Simulation summary

We ran r2SCAN+rVV10 on Th₃CeBa₄As₈ in R3̄m, no. 166 and found that its cell volume per atom is 31.4 Å^3/atom. We ran r2SCAN meta-GGA on InZn₃Cu₄La₂ in P4̄m2, no. 115 and found that its cell volume per atom is 19.0 Å^3/atom.